Q: What does rev-vdW-DF2//r2SCAN+rVV10 give for MeCHO adsorbed on Si(100)-(2×1), with one Cl on each dimer atom (coverage 0.85 per nm², reacted: its O on 1 Si, 1 of its C on 1 Si, inserted into a surface bond, and in the surface 1 Si-Si bond opened) (remark: not checked against measurements; other products may be lower)?
A: The E$_{ads}$ for reactive adsorption from the gas phase (negative if exothermic) is -0.91 eV.